Computed values

NaLuPd6O8 (space group Pm-3, No. 200), dilute limit of Al doping by r2SCAN (remark: it replaces Pd; with a chemical potential of -0.17 eV for the replaced atom) => solution energy E_sol (elemental solute reference) -4.36 eV
Mn (space group P4_132, No. 213), dilute limit of Sb doping by r2SCAN (remark: it replaces Mn) => solution energy E_sol (elemental solute reference) -0.27 eV, volume change 5.9 Å³ per solute atom
LaFe9Si4 (space group I4/mcm, No. 140), dilute limit of Ga doping by r2SCAN (remark: it replaces Fe; with a chemical potential of -0.16 eV for the replaced atom) => solution energy E_sol (elemental solute reference) -0.28 eV
Zr3AlN (space group Cmcm), dilute Mg solute by r2SCAN (remark: it replaces Al; with a chemical potential of -1.34 eV for the replaced atom) => solution energy E_sol (elemental solute reference) 0.33 eV
δ-WN (space group P-6m2), dilute Sn solute by r2SCAN (remark: it replaces W; with a chemical potential of 0.0 eV for the replaced atom) => solution energy E_sol (elemental solute reference) 2.40 eV
alpha-Ta3Ge, dilute limit of P doping by r2SCAN (remark: it replaces Ge; with a chemical potential of -1.24 eV for the replaced atom) => solution energy E_sol (elemental solute reference) -2.59 eV
AlB2-type MnB2 (space group P6/mmm), dilute Y solute on Mn's site by r2SCAN (remark: with a chemical potential of -0.86 eV for the replaced atom) => solution energy E_sol (elemental solute reference) 0.51 eV
FeAl3Si2 (space group Pbcn), dilute B solute on Si's site by r2SCAN (remark: with a chemical potential of 0.0 eV for the replaced atom) => solution energy E_sol (elemental solute reference) 1.47 eV
ordered TiGe0.5Si1.5 (space group C222_1, No. 20), dilute limit of As doping by r2SCAN (remark: it replaces Ge; with a chemical potential of 0.0 eV for the replaced atom) => solution energy E_sol (elemental solute reference) -0.34 eV
τ-phase U2Co21B6, dilute limit of Cr doping by r2SCAN (remark: it replaces Co; with a chemical potential of 0.0 eV for the replaced atom) => solution energy E_sol (elemental solute reference) 0.12 eV
η-Ta2N3 (space group Pnma, No. 62), dilute limit of Mn doping by r2SCAN (remark: it replaces Ta; with a chemical potential of -1.7 eV for the replaced atom) => solution energy E_sol (elemental solute reference) 1.18 eV
Li15Pd4 (space group I-43d, No. 220), dilute limit of Bi doping by r2SCAN (remark: it replaces Pd; with a chemical potential of -1.1 eV for the replaced atom) => solution energy E_sol (elemental solute reference) -2.02 eV